Simulation summary

V2Ti [P-3m1]
functional: r2SCAN meta-GGA
magnetic moment per atom: 0.0 μ_B/atom

ordered In0.25Ga1.75O3 [P-1]
functional: r²SCANh
magnetic moment per atom: 0.0 μ_B/atom

Ba2OI2 [Ibam]
functional: r2SCAN meta-GGA
magnetic moment per atom: 0.0 μ_B/atom

CoFe6 [R-3m], (11-26) face
functional: r2SCAN meta-GGA
surface formation energy: 2.7 J m⁻²

LaIr2O6 [P-31m], (0001) surface
functional: r2SCAN meta-GGA
surface formation energy: 1.0 J m⁻²

BaSiTe3 [P-1]
functional: HSE06 hybrid DFT
calculated minimum direct band gap: 1.56 eV
calculated band gap with SOC: 1.42 eV

AlMnLiF6 [P321]
functional: r²SCAN+rVV10
remark: the magnetic order is undecided
largest atom-resolved magnetic moment: 4.22 μ_B
μ_0M_s: 0.20 T
magnetic energy difference ΔE = E_other − E_FM (lowest-energy other order): 0.0 meV per magnetic atom

TbPtIn5 [P4/mmm]
functional: r2SCAN meta-GGA
ω_log (r2SCAN): 9.5 meV
λ_L (clean limit, r2SCAN): 42 nm
r2SCAN superconducting coherence length in the clean limit: 3349 nm
λ⟨ω²⟩ (r2SCAN): 55 meV²

Ti2Ge [I4/mcm]
functional: r2SCAN meta-GGA
volume per atom: 16 A^3/atom

Ruddlesden-Popper Fe2Sr3O6
functional: r²SCAN+U
density ρ: 5.14 g/cm^3
energy relative to competing phases: -19 meV/atom

RbIrS2 [R-3m]
functional: r2SCAN meta-GGA
volume per atom: 21 A^3/atom

Sn3KAs3 [Pnma], (001) face
functional: r²SCAN+rVV10
valence band maximum below the vacuum level: 3.4 eV